DFT results

substrate-free HfO₂ film with a thickness of 6 cation layers, cut parallel to the (001) plane of the polar Pca21 crystal, [001] polar axis, two-sided NH₃ adsorption, 2 per side per 26 Å² cell, sides defined by the as-cut polarization
functional: one-shot HSE06 on r2SCAN+rVV10 orbitals and geometries
remark: not checked against measurements; the film left that phase as it relaxed, and what it became depends on the search; rough, as the bare film leaves this phase
adsorption energy per NH₃ relative to the bare film (negative if favorable): -0.653 eV

HfSiO4 (I41/amd), N on O's site next to P on Si's site, charge -2, Cs symmetry, atom: the defect's N, with 1 P, 2 Hf and 2 O as neighbours
functional: DFT-r2SCAN
largest eigenvalue of the on-site force-constant matrix (all other atoms held fixed): 52.8 eV/Å²
intermediate principal value of the onsite force-constant tensor Φii (all other atoms clamped): 22.9 eV/Å²
smallest eigenvalue of the on-site force-constant matrix with all other atoms held fixed: 5.65 eV/Å²